DFT results

SevenNet-0 (machine-learned potential) predicts that a zinc-blende gallium monophosphide(110) slab (17.5 Å film) has a surface energy of 0.69 J/m2. Measurements on it find a surface energy of 1.9 J/m² (zinc-blende, (110) face). PET-OMat-S (machine-learned potential) predicts that CoH (cobalt monohydride) in Fm-3m has a volume of 6.3 Å³/atom.